{"formula": "YRh2Zn3", "sg": "P6/mmm", "case": "Al replacing Zn (AlZn), 1 in 18", "xc": "DFT-PBEsol", "D(E) averaged from about 0.4 eV below to about 0.4 eV above EF [states/eV per atom]": 0.634}